DFT results

At the HSE06 ΔSCF on r2SCAN+rVV10 geometries level, a C atom (in C5H7O2; bonded to 3 H and C; one of 2 alike) of reacted acetylacetone (enol) (split into C5H7O2 (on Si) and H (on Si)) on bare Si(111), with adatoms and rest atoms (2×2) (coverage 0.65 × 10¹⁴ cm⁻²) (remark: the real surface's full reconstruction is left out; other products may be lower; less sure, as electrons probably drifted into a level that the hole pulls down) shows a C 1s BE (vs. E_vac of the adsorbate-free surface, one-point calibration to experiment) of 290.31 eV. At the rev-vdW-DF2 level, the band of the antisymmetric Ru-C stretch of C bonded to O and Ru (mixed with the torsion of OH bonded to Si; one mode per cell) at the reacting site after the step Ru(chd)(CO)3 → Ru(chd)(CO)2* + CO (chd = 1,3-cyclohexadiene) on α-cristobalite SiO₂(101) surface with 4.9 single silanol groups per nm² (supercell cross-section 1.6 nm²) (remark: such values missed their lab check in r2SCAN+rVV10; the product may have lower forms) shows a harmonic wavenumber of 499 cm-1. According to r2SCAN with a full core hole, an O atom (neighbours Zn at 1.91 Å (which has 4 O), Zn at 1.93 Å (4 O), In at 2.15 Å (5 O); 3.14 Å from the defect) at an O vacancy (charge +2; the missing O was bonded to 1 In and 3 Zn; nearest metals Zn at 2.5 Å, In at 2.8 Å, Zn at 2.9 Å, Zn at 3.0 Å and Zn at 3.1 Å) in In-Zn-O in the amorphous phase (In:Zn at. ratio 1:2) (remark: such values missed their lab check; a learned potential made the glass) has an O K-edge NEXAFS onset shift referenced to the same atom without the defect of -0.15 eV and an O K-edge XAS spectral centroid relative to that of the same atom in the absence of the defect of 0.14 eV. At the r2SCAN with HSE06 band edges level, interstitial W in HfSiO4 (space group I41/amd) (in the growth that favours it most, with chemical potentials relative to the elements of 0 eV for W) (remark: a lower state may be missing; an unsure finite-size correction; not checked against measurements) shows an E_form at the VBM (q = +4) of -5.55 eV. According to B3LYP-D4/C-PCM, the first intermediate in the aqueous cleavage of the Si-H bond of SiH(NH2)2-H (a cluster model of hydrogen-rich nitride or polysilazane) by F⁻ (3 further explicit waters, etchant at 1 mol/L, associative path; at this point: adduct) has a Si–H distance to the leaving group of 1.485 angstrom, a length of the new Si-O bond of 1.708 angstrom and a ∠(new bond, bond to LG) of 97 °. At the rev-vdW-DF2 level, an ordered monolayer of the thiol C6HF5S (R-SH → RS* + ½ H2, R = pentafluorophenyl) on bare W(110) (4.04 molecules per nm², 2 per cell) (remark: this kind of calculation missed its lab check; such tilts were far too large) shows an avg. tail tilt vs. surface normal of 10 °. According to r2SCAN+rVV10//rev-vdW-DF2, the reaction AlH(CH3)2* → Al(CH3)2* + H* on Al/Rh-terminated RhAl(110) precovered with 15.8 Rh per nm² (1.01 nm² cell) (remark: the same calculation in rev-vdW-DF2 missed its lab check on clean surfaces' barriers; the top lies below the separated reactants or products) has an ETS − E(gas-phase reactant) of -3.54 eV. At the HISS level, indium vacancy with 2 incorporated hydrogen atoms near the interface of amorphous HfO₂ on amorphous In₂O₃ (in the amorphous In₂O₃, 0.8 Å away from interface 1) (remark: one site in one model; involves a charge at which the stack's own anions bond to each other; the same calculation in HSE06 missed its lab check) shows a (+1/-1) charge transition level above the VBM of amorphous In₂O₃ of 1.63 eV. According to r²SCAN, F on O's site in amorphous In-Ga-Zn oxide (In:Ga:Zn = 3:2:1) (at an O site originally bonded to Ga at 1.88 Å, Zn at 1.98 Å, In at 2.36 Å, In at 2.58 Å) (remark: a learned potential made the glass; not checked against measurements; one site in one model) has a Fermi level, counted upwards from the conduction band minimum, at which the ion takes two electrons and parts into a neutral O vacancy and a distant ion (charge +1) of 1.03 eV. According to PBEsol on HSE06 geometries, substitutional Zr on the La site paired with substitutional N on the O site in hexagonal La₂O₃ (space group P3̄m1, #164) (charge +3, spin 1/2, on the O site with 4 La at a mean 2.39 Å, about C1 symmetry, nucleus: Zr with 5 O at 2.08 to 2.17 Å and 1 N at 2.25 Å, part of the defect, 2.25 Å from the atom with the most spin) has a quadrupolar coupling constant of ⁹¹Zr of -34.6 MHz and a Voronoi atomic spin population ρ of 0.001 electrons. According to RPBE//rev-vdW-DF2, the surface reaction CH₃CH(CH₃)OH* → CH₃CH(CH₂)OH* + H* over Ru(0001) in the presence of 2.5 adsorbed acac groups per nm² (1.59 nm² cell, acac: acetylacetonate) (remark: the clean surface's cell may differ in width) has a transition-state energy relative to that on the clean surface, both referenced to the gas phase of 0.39 eV. At the r²SCAN level, magnesium at the Σ11 (113)[11̄0] symmetric tilt boundary of body-centered cubic Mo (solute on the Mo site 3.1 Å away from the interface plane, boundary area of 0.99 nm² per solute atom) (remark: this method missed its lab check) shows a segregation energy relative to a substitutional site in bulk Mo (negative = favorable segregation) of -0.16 eV. At the HSE level, interstitial Si in 4H-SiC (4H polytype, charge +1, spin 1/2, about C1 symmetry, nucleus: C with 5 Si at 1.84 to 2.05 Å, 2.02 Å from the atom with the most spin) (remark: this charge is never the stable one; probably depends on the cell's size; sensitive to the k-mesh) shows a ¹³C hyperfine A-tensor eigenvalue closest to zero of 63.6 MHz, a principal ¹³C hyperfine coupling constant of intermediate magnitude of 65.4 MHz, a largest-magnitude principal value of the ¹³C hyperfine tensor of 66.8 MHz and a core contribution to A_iso(¹³C) of 2.60 MHz. At the HSE06 on r2SCAN geometries (VASP) level, the Na interstitial at a (110) APB in GaAs (space group F4̄3m, #216) (after an in-plane translation from the ideal structure, charge state +1, relative to its most stable bulk site) (remark: not checked against measurements) shows a site energy at 1.0 Å from the fault center with 5 Ga and 5 As neighbors of -0.034 eV and a site energy at 3.0 Å from the fault center with 4 Ga and 6 As neighbors of -0.098 eV. At the HISS level, an N vacancy with added 2 H near the interface of Si2N2O on Si(001) (0.2 Å into the Si from interface 1) (remark: one site in one model; not checked against measurements) shows an energy released on binding 2 free H atoms at constant charge 0 of 5.12 eV, an energy released on binding 2 free H atoms at constant charge -1 of 4.83 eV and an E_bind (positive = bound) referenced to 2 H atoms in vacuum, EF = EC of Si of 4.83 eV. At the LAK on r2SCAN geometries level, an In atom (bonded to 5 O; 3.93 Å from the defect) at an O vacancy with one H 3.6 Å away (charge -1; as H on metal; the missing O was bonded to 3 In and 1 Ga; the metals nearest to the vacant site are Ga at 1.3 Å, In at 1.7 Å, In at 2.6 Å, In at 2.6 Å and In at 3.7 Å) in In-Ga-O in the amorphous phase (In:Ga at. ratio 3:1) (remark: such values missed their lab check, which had only other elements; a learned potential made the glass; metals trap two of the electrons, and in HSE06 such forms are almost never as stable as charge +1) shows a nuclear quadrupole interaction constant C_Q(¹¹⁵In) of -151 MHz.